Calculated properties

| crystal | system | theory | remark | result |
|---|---|---|---|---|
| an O vacancy with added N near the interface of amorphous Al2O3 on amorphous InGaZn4O7 | 1.0 Å into the amorphous InGaZn4O7 from interface 1 | DFT (r2SCAN) | one site in one model; a metastable level in HSE06; the glass itself may hold the carrier; includes a wider rearrangement of the stack; the same calculation in HSE06 missed its lab check | +3/+2 CTL referenced to the VBM of amorphous InGaZn4O7 0.16 eV |
| Ga on Hf's site near the interface of amorphous HfO2 on amorphous InGaZn4O7 | 6.0 Å into the amorphous HfO2 from interface 2, at a site bonded to 6 O | HISS | one site in one model; a metastable level in HSE06; a charge may be bound only by the small cell; the same calculation in HSE06 missed its lab check | 0/-1 CTL referenced to the VBM of amorphous InGaZn4O7 1.82 eV |